DFT results

HISS run on Si dangling bond (backed by three O) with added Cl near the interface of SiO2 on Si0.75Ge0.25(110) strained to Si, 4.3 Å into the a-SiO2 from interface 2 (remark: one site in one model; shallow levels aren't counted; a lower structure may be missing) finished: stable charge across the gap of Si0.75Ge0.25 = 0.00 e
r2SCAN run on Si dangling bond (backed by one Ge, one O and one Si) with P in place of the Si near the interface of HfO2/SiO2 on Si0.75Ge0.25(001) strained to Si, 0.6 Å into Si0.75Ge0.25 from interface 1 (top (001) face of Si0.75Ge0.25, in contact with SiO2) (remark: one site in one model; shallow levels aren't counted) finished: stable charge across the gap of Si0.75Ge0.25 = 0.00 e